Calculated properties

Formula; Space group; System; Theory; Remark; Result; measured
monoclinic Cu7 Ge8 N8 O8 Tl1; Cm, monoclinic; -; r2SCANh; -; theoretical energy band gap 2.4 eV; -
rhombohedral Al15 Ca4; R-3m, rhombohedral; -; DFT-r2SCAN; -; mean atomic volume 20 Å^3/atom; -
cubic BaSnO3; Pm-3m; (100) surface; r2SCAN+rVV10; from the mean of two faces 2.0 eV apart; "electron affinity (semilocal DFT) 3.40 eV; semilocal IP 5.05 eV"; BaSnO3 (Pm-3m): electron affinity 3.91 eV, ionisation energy 7.01 eV
Pd2CuH2; I4/mmm; (103) surface; DFT-r2SCAN; on the second side of (103), nearest to Cu; r2SCAN energy of H2 fragments coadsorbed on neighboring sites -0.62 eV; -